DFT results

compound, case, method, remark, result
Si2Cl6* → SiCl2SiCl3* + Cl* on the Ni-terminated (100) surface of δ-Ni2Si (b < a < c setting) with 1.9 PF3/nm² preadsorbed, A = 1.05 nm², r2SCAN+rVV10//rev-vdW-DF2, the same calculation in rev-vdW-DF2 missed its lab check on clean surfaces' barriers; any barrier to entering the layer is left out, TS energy vs. gas-phase reactant -1.08 eV
reaction Ru(dmbd)(CO)3* → Ru(dmbd)(CO)2* + CO* on Al-terminated RuAl(100) precovered with 22.3 Ru per nm², "1.61 nm² cell, dmbd: 2,3-dimethylbutadiene", optB88-vdW//rev-vdW-DF2, the same calculation in rev-vdW-DF2 missed its lab check on clean surfaces' barriers; the search may have missed a lower arrangement of the layer, TS energy vs. gas-phase reactant -5.09 eV
reaction Hf(N(CH3)2)3(Cp)* → Hf(cyclo[CCHCHCHCH])(N(CH3)2)3* + H* on Si-terminated HfSi(210) (axes b < c < a), -, RPBE//rev-vdW-DF2, -, TS energy vs. gas-phase reactant 1.69 eV
N2H4* dissociation to 2 NH2* on Ir(111) pre-covered with 7.8 F atoms/nm², 1.03 nm² surface supercell, rev-vdW-DF2, this method missed its lab check on clean surfaces' barriers; any barrier to entering the layer is left out, TS energy vs. gas-phase reactant -3.11 eV
"Si2H6(ads) → SiH3SiH2(ads) + H(ads) on TaSi2(10-12) (Si termination, Br precoverage 7.9 nm⁻²)", A = 1.53 nm², RPBE//rev-vdW-DF2, "the layer has a lower arrangement that the search missed; the saddle has no imaginary mode on a rigid slab; the surface itself rearranges; the layer rearranges into a higher form than its reference, and a lower one may exist; may include a further rebuilding of the surface; DFT didn't follow the whole path", TS energy vs. gas-phase reactant 2.13 eV
"Si3H8(ads) → SiH3SiHSiH3(ads) + H(ads) on NbSi2(10-12) (Si termination, I precoverage 5.2 nm⁻²)", A = 1.53 nm², optB88-vdW//rev-vdW-DF2, "the same calculation in rev-vdW-DF2 missed its lab check on clean surfaces' barriers; the layer rearranges into a higher form than its reference, and a lower one may exist; any barrier to entering the layer is left out", TS energy vs. gas-phase reactant -0.18 eV
SiH(CH3)3* dissociation into SiH(CH3)2* and CH3* on Br-precovered Mo(110) (5.3 Br/nm²), A = 1.12 nm², optB88-vdW//rev-vdW-DF2, "the same calculation in rev-vdW-DF2 missed its lab check on clean surfaces' barriers; the layer rearranges into a higher form than its reference, and a lower one may exist; any barrier to entering the layer is left out; only an estimate, as no saddle converged", TS energy vs. gas-phase reactant 0.30 eV
the reaction HCOOH* → CHOH* + O* on Ru(10-15) precovered with 2.2 tmm per nm², "1.35 nm² cell, tmm: trimethylenemethane", r2SCAN+rVV10//rev-vdW-DF2, the same calculation in rev-vdW-DF2 missed its lab check on clean surfaces' barriers; the layer has a lower arrangement that the search missed; counts from the reactant's rearranged layer; the search may have missed a lower arrangement of the layer; any barrier to entering the layer is left out, TS energy vs. gas-phase reactant -0.65 eV
"RhF6* → RhF5* + F* elementary reaction on Si-terminated MnP-type RhSi ((011) facet, axes b < a < c) with an I precoverage of 7.6 per nm²", A = 1.58 nm², optB88-vdW//rev-vdW-DF2, "the same calculation in rev-vdW-DF2 missed its lab check on clean surfaces' barriers; the layer rearranges into a higher form than its reference, and a lower one may exist; any barrier to entering the layer is left out", TS energy vs. gas-phase reactant -4.37 eV
Si3H8* → SiH3SiH2* + SiH3* on Mo3Si(110) with Si termination and a N(CH3)2 precoverage of 3.7 per nm², A = 1.35 nm², rev-vdW-DF2, "this method missed its lab check on clean surfaces' barriers; the layer rearranges into a higher form than its reference, and a lower one may exist; the search may have missed a lower arrangement of the layer", "TS energy vs. gas-phase reactant -1.21 eV; ΔE_a,app (covered − clean), with gas-phase reference states 0.49 eV"
reaction Al(N(CH3)2)2(EtCp)* → Al(N(CH3)2)(EtCp)* + N(CH3)2* on Al-terminated NiAl(100), -, r2SCAN+rVV10//rev-vdW-DF2, the same calculation in rev-vdW-DF2 missed its lab check, TS energy vs. gas-phase reactant -3.61 eV
dissociation of SiCl3N(C(CH3)(NCH3))(CH3)* into SiCl2N(C(CH3)(NCH3))(CH3)* and Cl* on Co/Si-terminated CoSi2(110), -, RPBE//rev-vdW-DF2, the saddle is mainly another motion than the bond's breaking, TS energy vs. gas-phase reactant 1.66 eV
(CH3)2NNH2* dissociation into N(CH3)2* and NH2* on F-precovered Rh(111) (9.9 F/nm²), A = 1.01 nm², r2SCAN+rVV10//rev-vdW-DF2, "the same calculation in rev-vdW-DF2 missed its lab check on clean surfaces' barriers; the barrier may be too high, as the path starts above the reactants' lowest state; any barrier to entering the layer is left out; the slab's lower magnetic state isn't used", TS energy vs. gas-phase reactant -1.90 eV
the reaction IrCl(CO)3* → Ir(CO)3* + Cl* on Si-terminated IrSi(011) (axes b < a < c) precovered with 10.2 H per nm², 1.57 nm² cell, optB88-vdW//rev-vdW-DF2, "the same calculation in rev-vdW-DF2 missed its lab check on clean surfaces' barriers; the layer rearranges into a higher form than its reference, and a lower one may exist; any barrier to entering the layer is left out", TS energy vs. gas-phase reactant -1.30 eV
dissociation of Si3H8* into SiH3SiH2SiH2* and H* on the Si-terminated (112) surface of tetragonal WSi2 precovered with 14.5 Si/nm², A = 1.24 nm², RPBE//rev-vdW-DF2, "the barrier may be far too high, as the path may not begin at the reactant's lowest pose; the search may have missed a lower arrangement of the layer", "TS energy vs. gas-phase reactant 0.73 eV; ΔE_a,app (covered − clean), with gas-phase reference states 0.03 eV"
"Ti(CH3)Cl3* → Ti(CH3)Cl2* + Cl* on Al3Ti(110), Al-terminated, 7.1 CH3 nm⁻² precoverage", A = 1.4 nm², rev-vdW-DF2, "this method missed its lab check on clean surfaces' barriers; the layer has a lower arrangement that the search missed; the surface itself rearranges; the layer rearranges into a higher form than its reference, and a lower one may exist; the search may have missed a lower arrangement of the layer; the layer is metastable; a lower path may have been missed; only an estimate, as no saddle converged", TS energy vs. gas-phase reactant 1.23 eV